First-principles data

W(110)-(2×1) with 0.5 ML of O in threefold hollow sites, Cl atom (in Cl3Hf; bonded to Hf; one of 2 alike) of reacted HfCl4 (split into Cl3Hf (on O and W) and Cl (on W)), adsorbed at an areal density of 0.88/nm² by r2SCAN+rVV10 (remark: other products may be lower) → d_Cl-Hf 2.35 Å, height above the topmost non-hydrogen atom of the adsorbate-free surface 2.3 Å